r2SCAN+rVV10 gives antipolar HfO2 (orthorhombic, Pbca, No. 61) with site occupancies of 3.12% Gd (cation) and 1.56% F (anion) (stress-free, Hf31GdO63F SQS supercell, one configuration) (remark: not checked against measurements) a smallest of the three pseudocubic lattice parameters of 5.004 Å, a pseudocubic lattice parameter bpc, with apc ≤ bpc ≤ cpc of 5.063 Å and a pseudocubic long-axis length of 5.230 Å.

r2SCAN with HSE06 band edges predicts that a Ti interstitial defect (Ti_i) in wurtzite GaN (P63mc) (remark: a lower state may be missing; less sure for a partly filled d or f shell; an unsure finite-size correction; the host's gap may be too narrow) has a (4+/3+) level relative to the valence band maximum of 0.84 eV, a (4+/3+) level's depth below the conduction band minimum of 2.37 eV, a (3+/2+) level relative to the valence band maximum of 1.89 eV and a (3+/2+) level's depth below the conduction band minimum of 1.32 eV.

PBEsol on rescaled r2SCAN geometries gives C trapped at a vacancy in Rh (Fm-3m) (C next to 5 Rh, including the vacancy's formation, C taken from diamond) (remark: not checked against measurements) a heat of solution without zero-point correction of 2.54 eV.

HSE06-D3(BJ)//r2SCAN+rVV10 predicts that the reaction ZrBr3* + F* + HBr(g) → ZrBr4* + HF(g) at a top Zr atom (originally bonded to 6 F) on ZrF4(100) in the β phase (A = 1.54 nm² per surface cell) (remark: not checked against measurements; a state may be metastable) has a reaction energy of the ligand's uptake of 0.83 eV.

r2SCAN meta-GGA predicts that an O interstitial defect (O_i) in Ta2N (P-31m) (another low-lying interstitial site, oxygen adjacent to 4 tantalum and 3 nitrogen atoms, 1.64 Å from the nearest tantalum position in the perfect crystal) has a q_Bader(O) of -1.29 e and a volume of the O atom's Bader basin of 8.1 Å3.

HSE06 hybrid DFT gives La2H5 (I41/amd) (r2SCAN structure) a ρ₀λ product along a (constant mean free path approximation) of 64.8 ×10⁻¹⁶ Ω m², a ρ₀λ product along c (constant mean free path approximation) of 28.2 ×10⁻¹⁶ Ω m² and a ρ×λ figure of merit (constant mean free path, from the isotropic average of the conductivity tensor) of 45.2 ×10⁻¹⁶ Ω m².

r2SCAN+rVV10 on rescaled rev-vdW-DF2 geometries predicts that substitutional Cu at the Mo site 2.3 Å below the Mo/Si-terminated (110) surface of tetragonal MoSi2 (remark: the same calculation in rev-vdW-DF2 missed its lab check on pure metals) has a Cu_Mo defect formation energy with chemical potentials from solid Cu and solid Mo of 3.33 eV and an energy of segregation from the corresponding site 4.6 Å deep to this site (negative if favorable) of -0.16 eV.

ωB97M-V//ωB97X-D3(BJ) predicts that the gas-phase dissociation Rh(C5Me5)(C2H4) → Rh(C2H4) + C5Me5 (remark: not checked against measurements) has a bond cleavage energy at 0 K of 3.14 eV.

rev-vdW-DF2 gives the Si-terminated C54-TiSi2(111) slab with one Ir-for-Si substitution in its top atomic layer (shortest axis a, longest axis c) (remark: the clean surface is partly reconstructed) a height h of Ir above the top atoms of the bare surface of -0.20 Å, a Δr(Ir) relative to the lattice site of 0.27 Å, a r(Ir–nearest Si) of 2.27 Å, a r(Ir–nearest Ti) of 2.53 Å, a Bader net atomic charge Q(Ir) of -1.64 e and a max. host atom displacement of 0.34 Å.

HSE06-D3(BJ)//r2SCAN+rVV10 predicts that the etch step (*Ge)(*GeH)(*Si)Si(OH) + HF(g) + HF(g) → (*Ge)(*Si)SiF(OH) + *GeH2 + HF(g) (HF breaking the Si-Ge dimer bond, with a second HF as the proton's relay) on (100) surface of Si0.5Ge0.5 whose dimers each carry OH on silicon and H on germanium, on alternate sides of the row (silicon atom with starting bonds of 1.66 Å to oxygen, 2.36 Å to silicon and 2.40 and 2.46 Å to germanium, losing the 2.46 Å bond, 1.22 nm² simulation cell) (remark: r2SCAN+rVV10 missed its lab check on barriers; one random arrangement of the alloy) has an activation energy Ea with respect to the adsorbed reactant state of 1.54 eV, a ΔETS vs. isolated reactants of 0.40 eV and a reverse barrier from the adsorbed products of 2.13 eV.

r2SCAN+rVV10 predicts that monoclinic P21/c Hf0.5Zr0.5O2 doped with 18.8% Sn on the cation sites (stress-free, Hf13Zr13Sn6O64 SQS supercell, one configuration) has an effective CN of O of 3.3 and a mean bond distance of O to its bonded neighbours of 2.125 Å.

ωB97M-V//r2SCAN+rVV10 predicts that AlMe3 adsorbed on Ge(100)-(2×1), with one SH and one H on each dimer, and every SH on the same side of the row (not dissociated, surface concentration 0.78E14 cm-2) (remark: not checked against measurements; counts from the monomer, though the vapour can be largely dimers; at best metastable, as a reacted form is lower in r2SCAN+rVV10) has an electronic adsorption energy ΔE_ads, exothermic negative of -0.78 eV.

r2SCAN + dilute-defect thermodynamics predicts that Al5Mo (R-3c) (0.2 atomic percent excess molybdenum) (remark: this method missed its lab check on diffusion in compounds; a lower path may exist) has a total effective activation energy for diffusion perpendicular to the c axis by vacancy pairs (divacancies) at 300 °C, formation plus migration of 7.36 eV and an in-plane (basal) effective diffusion activation energy for interstitial Mo at 300 °C, sum of formation and migration energies of 5.43 eV.

scalar-relativistic CCSD(T) gives a single gas-phase pair of neutral Li and Zr atoms (spin treatment: unrestricted, state: lowest found) (remark: unlike r2SCAN's) a net number of unpaired electrons at 0.35 Å of 1, a net number of unpaired electrons at 1.6 Å of 1, a net number of unpaired electrons at 1.8 Å of 1 and a net number of unpaired electrons at 2 Å of 3.

DFT-LDA gives rutile TiO2 with 4 Al for Ti and 2 O vacancies in 12 formula units (one quasi-random cell, stress-free, space group Pm, the ideal rutile cell's axes a ≤ b) (remark: not checked against measurements) an a-axis length of 4.501 Å, a length of lattice vector b of 4.501 Å, a c of 2.913 Å, a V per formula unit of 29.47 Å3 and a greatest deviation of any interaxial angle from 90° of 2.8 degrees.

rev-vdW-DF2 gives the elementary step Al(CH3CH(CH2)CH3)Cl* → Cl* + Al(CH3CH(CH2)CH3)* on the Al/Rh termination of RhAl(110) (remark: this method missed its lab check) an Ea from the adsorbed reactant of 0.12 eV.

r2SCAN+rVV10 gives a Cl atom (in ClMoO2; bonded to Mo) of the adsorbed product of the step O-H* + MoO2Cl2 → O-MoO2Cl* + HCl on hydroxyl-covered β-Ga2O3(010) slab with 5.8 terminal and 5.8 bridging OH per nm² of surface (θ = 0.73 nm⁻²) (remark: the product may have lower forms) a Cl–Mo bond length of 2.32 Å and a vertical distance above the highest heavy atom of the adsorbate-free surface of 2.1 Å.

dielectric-dependent range-separated hybrid r2SCAN predicts that Ru on W's site beside a vacancy of S in free-standing monolayer 2H-WS2 (remark: such values missed their lab check) has a (+/0) level relative to the valence band maximum of 0.66 eV, a (+/0) level's depth below the conduction band minimum of 2.27 eV, a (+1/0) charge transition level relative to the vacuum level of -5.77 eV, a (0/−) level relative to the valence band maximum of 2.25 eV, a (0/−) level's depth below the conduction band minimum of 0.68 eV and a (0/-1) charge transition level relative to the vacuum level of -4.19 eV.

LAK on r2SCAN geometries gives an O atom (bonded to 1 In and 2 Ga; 2.83 Å from the defect) at an O vacancy (charge 0; the missing O was bonded to 3 In and 1 Ga; nearest metals In at 1.5 Å, In at 2.1 Å, Ga at 2.5 Å, In at 2.8 Å and Ga at 3.5 Å) in non-crystalline InGaZnO4 (remark: such values missed their lab check; a learned potential made the glass) a NQCC C_Q for ¹⁷O of 4.78 MHz.

ωB97X-D3(BJ) gives gaseous SiH3(OtBu)⁺ (doublet, cation of: (tert-butoxy)silane) a Hirshfeld charge on Si of 0.49 e, a stockholder (Hirshfeld) charge on each H atom attached solely to the central Si of -0.03 e, a Hirshfeld charge of the tert-butoxy group of 0.61 e, an integrated spin density on the Si atom (Hirshfeld partitioning) of 0.02, a Hirshfeld spin population on each terminal H atom bonded to the central Si of 0.02 and a Hirshfeld spin density on the OtBu ligand of 0.94.

ωB97X-D3(BJ) predicts that gaseous Zr(CH2Ph)Cl3 (name: (benzyl)trichlorozirconium) has a zero point energy (ZPE) of 3.336 eV.

LAK on r2SCAN geometries gives heavily tin-doped InP (F-43m, 1.2×10²¹ dopant atoms/cm³ on 6.25% of the indium sites) (periodically arranged neutral impurities, cell dimensions from r2SCAN+rVV10 for the undoped crystal, no spin-orbit interaction) (remark: not checked against measurements; its carriers are neither clearly free nor bound) a root-mean-square matrix element for electron scattering by dopants, multiplied by the cell volume, at wavevector transfer 1.07 Å⁻¹ and 0.81 eV from the band edge of 96 eV Å³.

harmonic transition-state theory on r2SCAN+rVV10//rev-vdW-DF2 predicts that the reaction SiHOH* → SiOH* + H* on Mo(321) (remark: the same calculation in rev-vdW-DF2 missed its lab check on barriers) has a log10(k1/s⁻¹), forward step, T = 200 °C of 13.0, a log10(k1/s⁻¹), forward step, T = 300 °C of 13.1, a log10(k1/s⁻¹), forward step, T = 400 °C of 13.1 and a log10 of the reverse rate coefficient in s⁻¹ per surface site at 300 °C, for unit coverages of the reacting species of 8.6.

TASK on r2SCAN+rVV10 geometries gives the 2H polytype of WSe2 (P63/mmc) with tantalum replacing 12.5% of the tungsten (2.0×10²¹ dopant atoms per cm³) (periodically doped bulk layered solid, neutral dopants, cell held at the pristine r2SCAN+rVV10 size and shape, no spin-orbit interaction) (remark: not checked against measurements) a shift upon doping of the lowest component of the split minority-spin CBM of 0.080 eV, a spectral weight of the lowest minority-spin CBM-derived level of 77 %, a minority-spin CB edge shift (doped − undoped), second-lowest split level of 0.185 eV and a minority-spin spectral weight carried by the second-lowest level arising from the splitting of the conduction band minimum (CBM) of 15 %.